DFT results

r2SCAN predicts that lithium hexafluorotantalate in C2/m (same cell size and shape as LiVF6) (remark: without LO-TO splitting) has a maximum zone-center phonon frequency (no LO-TO splitting) of 723 cm-1.

PET-OMat-S+D3(BJ) (machine-learned potential) gives Zr3PtS4Se2Te2 in P1 (remark: without LO-TO splitting) a maximum zone-center phonon frequency (no LO-TO splitting) of 328 cm-1.